DFT results

At the DFT-HSE06 level, an oxygen vacancy (V_O) in tin(IV) selenite (Sn(SeO3)2) (P21/c) (reduced coordinates (0.28, 0.16, 0.2), position 4e) shows a (+2/+1) thermodynamic transition level above the valence band edge of 1.82 eV, a (+2/+1) thermodynamic transition level below the conduction band edge of 3.13 eV, a (+1/0) thermodynamic transition level above the valence band edge of 2.24 eV, a (+1/0) thermodynamic transition level below the conduction band edge of 2.72 eV, a (0/-1) thermodynamic transition level above the valence band edge of 3.91 eV and a (0/-1) thermodynamic transition level below the conduction band edge of 1.05 eV.